Calculations on Hg4GeS6 (Cc) (+1.5% biaxial strain in the (001) plane) with rSCAN yield an energy relative to the unstrained structure of 2.261 meV/atom and a mean in-plane stress σ_∥ (positive = tensile) of 1.008 GPa.